DFT results

Crystal  Space group  Case  Functional  Calculated electronic band gap [eV]
(010) Cd2OS surface  Cm, no. 8  3.9 Å film  DFT-PBEsol  1.9